We ran r2SCAN meta-GGA on the recoil ejection of HfCl2 from the surface of initially bare monoclinic HfO2(-111), then modified (O replaced by 2 Cl: 0.8 per nm²) (kick along the outward normal to the group HfCl2 as a whole with ligands that it shared with its neighbours, which has 5 Hf-O and 3 Cl-Hf bonds to the surface and whose Hf lies 1.77 Å below the highest atom, 1.31 nm² cell at 0 K) (remark: not checked against measurements) and found that its unrelaxed removal energy of neutral HfCl2 (all atoms fixed) is 19.65 eV.

We ran RPBE on r²SCAN geometries on the recoil ejection of ZnCl from the surface of wz-ZnO(10-10) (bare, then O exchanged for 2 Cl, 4.5/nm²) (kick along the outward normal to the group ZnCl as a whole with ligands that it shared with its neighbours, which has 1 Zn-O, 2 Zn-Cl and 1 Cl-Zn bonds to the surface and whose Zn lies 1.23 Å below the highest atom, 1.34 nm² cell at 0 K) (remark: not checked against measurements) and found that its unrelaxed removal energy of neutral ZnCl (all atoms fixed) is 4.75 eV.

We ran PBEsol on r²SCAN geometries on the recoil ejection of GeF2 from the surface of clean Ge(100)-p(2×2) buckled-dimer surface after addition of 6.3 HF per nm² (kick along the outward normal to the group GeF2 as a whole, which has 2 Ge-Ge bonds to the surface and whose Ge lies 3.38 Å below the highest atom, 1.28 nm² cell at 0 K) (remark: the same calculation in r2SCAN missed its lab check on differences between elements' cohesive energies) and found that its unrelaxed removal energy of neutral GeF2 (all atoms fixed) is 2.61 eV.

We ran PBEsol on r²SCAN geometries on the recoil ejection of I from the surface of Si(100)-(2×1):H surface (one H per dimer atom) after substitution of I for H at 6.8 sites/nm² (kick along the outward normal to the I atom, which has 1 I-Si bond to the surface and is outermost, 1.18 nm² cell at 0 K) (remark: the same calculation in r2SCAN missed its lab check on differences between elements' cohesive energies) and found that its vertical dissociation energy for removing a neutral iodine atom at fixed geometry is 3.06 eV.

We ran PBEsol on r²SCAN geometries on the recoil ejection of H2O from the surface of α-cristobalite SiO2(101) with 4.9 single silanols per nm², then modified (added HCl: 1.2 per nm²) (kick along the outward normal to the group H2O as a whole, which has 1 O-Si bond to the surface and whose O lies 1.40 Å below the highest atom, 1.63 nm² cell at 0 K) (remark: not checked against measurements) and found that its unrelaxed removal energy of neutral H2O (all atoms fixed) is 6.07 eV.

We ran r²SCAN+rVV10 on r²SCAN geometries on the recoil ejection of Br from the surface of initially bare amorphous InGaZnO4, then modified (added HBr: 1.7 per nm²) (kick along the outward normal to the Br atom, which has 1 Br-Ga bond to the surface and lies 0.52 Å below the highest atom, 1.16 nm² cell at 0 K) (remark: not checked against measurements; a learned potential made the glass) and found that its vertical dissociation energy for removing a neutral bromine atom at fixed geometry is 4.08 eV.

When the recoil ejection of H from the surface of molybdenum (110) (clean starting surface, added hydrogen coverage 7.2 nm⁻²) (kick along the outward normal to the H atom, which has 3 H-Mo bonds to the surface and is outermost, 0.84 nm² cell at 0 K) is calculated with r²SCAN+rVV10 on r²SCAN geometries (remark: the same calculation in r2SCAN missed its lab check on differences between elements' cohesive energies), the vertical dissociation energy for removing a neutral hydrogen atom at fixed geometry is 3.25 eV.

We ran r2SCAN meta-GGA on the recoil ejection of N from the surface of (0001) face of β-Si3N4 with 6.0 × 10¹⁴ NH2/cm² and 6.0 × 10¹⁴ NH/cm² (kick along the outward normal to the N atom, which has 3 N-Si bonds to the surface and lies 2.10 Å below the highest atom, 1.50 nm² cell at 0 K) (remark: not checked against measurements) and found that its vertical dissociation energy for removing a neutral nitrogen atom at fixed geometry is 11.58 eV.

When the recoil ejection of O from the surface of bare (1-102) surface of α-Al2O3 (kick along the outward normal to the O atom, which has 4 O-Al bonds to the surface and lies 0.92 Å below the highest atom, 1.22 nm² cell at 0 K) is calculated with r²SCAN+rVV10 on r²SCAN geometries (remark: not checked against measurements), the vertical dissociation energy for removing a neutral oxygen atom at fixed geometry is 10.18 eV.

We ran r2SCAN meta-GGA on the recoil ejection of SiH from the surface of Si0.5Ge0.5(100) (2×1), H-capped on every dimer atom, with 1.6 nm⁻² of extra O added (kick along the outward normal to the group SiH as a whole, which has 2 Si-Ge and 1 Si-O bonds to the surface and whose Si lies 1.36 Å below the highest atom, 1.22 nm² cell at 0 K) (remark: not checked against measurements) and found that its unrelaxed removal energy of neutral SiH (all atoms fixed) is 8.14 eV.